DFT results

PET-OMat-S (machine-learned potential) gives CsCl-type RuSi (Pm-3m) an average volume per atom of 12.7 Å^3/atom.
DFT-r2SCAN gives ZnCd3Te2Se2 (Fmm2) an average volume per atom of 30.2 Å^3/atom.